Calculated properties

GeSb<sub>2</sub>Te<sub>4</sub> [R3m] was studied in rev-vdW-DF2, where its volume per atom equals 31.2 Å3/atom. Within DFT-LDA, Zr2CN [C2/m] (-2.4% uniaxial strain along [010], other dimensions held) is found to have an electronic density of states near the Fermi level (within about 0.4 eV) of 0.281 states/eV per atom and a uniaxial stress (tension positive) of -12.13 GPa. Cu<sub>3</sub>SeTaTe<sub>3</sub> [R3m] was studied in r2SCAN0, where its computed smallest valence-to-conduction band gap at the same k-point equals 3.186 eV. Within rVV10, Ge<sub>4</sub>SSe<sub>3</sub> [Pm] (under uniaxial strain of +1.2% in the [100] direction) is found to have a largest Se–ligand distance in the first coordination shell of 2.634 angstrom and an avg. transverse strain ε<sub>T</sub> of -0.366 %. Within SevenNet-0 (machine-learned potential), the lead hafnium titanium oxide Pb<sub>2</sub>HfTiO<sub>6</sub> [R3m] is found to have an elastic stiffness coefficient c<sub>11</sub> of 218.7 GPa, an elastic stiffness coefficient c<sub>12</sub> of 102.7 GPa, an elastic stiffness coefficient c<sub>13</sub> of 70.61 GPa, an elastic stiffness coefficient c<sub>33</sub> of 196.0 GPa and an elastic stiffness coefficient c<sub>44</sub> of -9.50 GPa. Within r2SCAN meta-GGA, the molybdenum vanadium sulfide MoVS<sub>4</sub> [P-6m2] (biaxially strained by -0.5% in the (0001) plane) is found to have an electronic density of states near the Fermi level (within about 0.2 eV) of 0.127 states/eV per atom, a spin polarisation near the Fermi level of -51.91 % and a maximum local spin moment of 0.972 μ_B. the zinc manganese oxide ZnMn<sub>2</sub>O<sub>4</sub> [Imma] (biaxially strained by +1% in the (001) plane) was studied in DFT-LDA, where its maximum local spin moment equals 4.488 μ_B. Within DFT (PBEsol), MoSSeTi [P3m1] (under uniaxial strain of -0.75% in the [11-20] direction) is found to have a computed band gap of 0.00 eV. GeN<sub>8</sub>Si<sub>2</sub>Sn<sub>3</sub> [Pm] (biaxially strained by +1% in the (100) plane) was studied in DFT-LDA, where its effective mass of electrons equals 0.25 mₑ. CNTa<sub>2</sub> [C2/m] was studied in r2SCAN meta-GGA, where its volume per atom equals 11.0 Å3/atom. Within RPBE, Ni<sub>2</sub>OTe [P3m1] (at the lattice parameters of Mn<sub>2</sub>OTe) is found to have an electronic density of states near the Fermi level (within about 0.2 eV) of 1.140 states/eV per atom, an avg. Fermi velocity v<sub>F</sub> of 1.784 10⁵ m/s, a spin polarisation near the Fermi level of -6.37 % and a maximum local spin moment of 1.075 μ_B. the gallium oxide Ga<sub>2</sub>O<sub>3</sub> [R-3] (under uniaxial strain of +2.4% in the [0001] direction) was studied in SevenNet-0 (machine-learned potential), where its strain energy E<sub>s</sub> equals 3.748 meV atom⁻¹ and its uniaxial stress (tension positive) equals 4.737 GPa.